DFT results

At the DFT-HSE06 level, a (101) slab of tetragonal Mg5Y (space group P4/mmm, tetragonal) (13.3 Å thin film) shows a theoretical band gap of 0.00 eV. According to DFT-r2SCAN, a (100) slab of tetragonal AgIn4 (space group I4/m, tetragonal) (6.9 Å thin film) (remark: doubtful: it includes the strain energy of another functional's geometry) has a surface formation energy of 0.34 J/m². According to DFT-HSE06, Al2SnWO8 (space group Cm) has a theoretical maximum gap around the Fermi energy of 3.570 eV and a theoretical energy of the lowest unoccupied state relative to the highest occupied state of 3.570 eV. According to DFT-r2SCAN, a neutral Sn-on-Ni antisite (site 1 of 3) in tetragonal Sr2Ni4SnSb3 (space group P-4m2, tetragonal) (cell size N_atoms = 30) has an average outward displacement of the defect's nearest neighbors of 0.260 Å and a maximum host-atom displacement Δr_max of 0.262 Å. According to HISS, a neutral missing O atom (next to 1 Mo) in rhombohedral La3MoO6 (space group R-3, rhombohedral) (cell size N_atoms = 40) (remark: not the ground state) has a theoretical maximum gap around the Fermi energy of 2.050 eV, a theoretical energy of the lowest unoccupied state relative to the highest occupied state of 2.050 eV, a total spin moment per cell of 12 μ_B and a largest local magnetic moment (spin contribution) of 2.093 μ_B. At the DFT-r2SCAN level, a nanosheet of PtSe2Br2 shows an E_vac − E_VBM of 6.28 eV. According to DFT-HSE06, tetragonal Pd7InGe2 (space group I4/mmm, tetragonal) has a theoretical band gap of 0.00 eV. At the PET-MAD-S 1.6 (machine-learned potential) level, neutral H at an interstitial site in monoclinic Ge4Si11C (space group Cm, monoclinic) (32 atoms per supercell, pure elements as reference) shows a defect formation enthalpy ΔHf of -0.37 eV.